Simulation summary

We ran ωB97M-V/SMD//B3LYP-D4 with no outer waters on the [Ru(HO2)(H2O)5]3+ cation in aqueous media (octahedral, triplet, ligand bound by 1 O, protonated at O; ligand, in any protonation state: peroxide) (remark: a structure keeps a stray imaginary mode; a ligand is largely a radical, so the oxidation state is only formal) and found that its ligand O–Ru Wiberg bond order is 0.62, its lowest Ru–OH2 Wiberg bond index is 0.32 and its maximum Ru–OH₂ Wiberg bond index is 0.43. We ran ωB97M-V/SMD//B3LYP-D4 with no outer waters on aqueous [Ru(HCO3)(OH)(H2O)4]⁺ (octahedral, doublet, ligand bound by 1 O, protonated at O; ligand, in any protonation state: carbonate) and found that its ligand O–Ru Wiberg bond order is 0.44, its Ru–OH Wiberg bond index is 0.77, its lowest Ru–OH2 Wiberg bond index is 0.27 and its maximum Ru–OH₂ Wiberg bond index is 0.34.